At the HSE06@PBE level, fluorite calcium fluoride (+1.5% strain along [001], no Poisson relaxation) shows a theoretical band gap of 9.37 eV. Experimentally, unstrained CaF2 (Fm-3m) has a band gap of 11.92 eV.

At the DFT (r2SCAN) level, tetragonal Al₂InPAs₂ [I-4m2] shows a theoretical band gap of 1.71 eV.

According to GW (G0W0@PBE), B1 magnesium selenide (applied [110]–[001] shear of +5.4%) has a theoretical band gap of 2.59 eV. When unstrained MgSe (zincblende, F-43m) is measured, the band gap is 4.0 eV.

At the HSE06@PBE level, cubic gold(I) sulfide [Pn-3m] (+1% (001) biaxial strain) shows a theoretical band gap of 2.54 eV.

According to PBEsol0, zinc-blende CdTe [F-43m] (at 4 GPa) has a theoretical band gap of 2.33 eV. As measured, CdTe (cubic, F-43m) at ambient pressure has a band gap of 1.44 eV (direct).

At the hybrid DFT (HSE06) level, tetragonal Hg₂TeS [P-4m2] shows a theoretical band gap of 0.00 eV.

At the hybrid DFT (HSE06) level, rutile GeO2 [P42/mnm] (-1.2% biaxial strain in the (001) plane) shows a theoretical band gap of 3.70 eV. Experimentally, unstrained GeO2 (rutile, P42/mnm) has a band gap of 4.6 eV.

According to DFT (r2SCAN), rock-salt magnesium sulfide (+3% [110] uniaxial strain) has a theoretical band gap of 3.11 eV.